Calculations on BaTa2O3(AsO4)2 (R32) (metal: Al, role: anode) with DFT-r2SCAN yield an average voltage vs. Al down to 0.05 V of 0.65 V, a capacity for aluminum uptake on discharge to 0.05 V of 1429 mAh/g and a volume expansion on discharge to 0.05 V vs. Al metal of 73 %.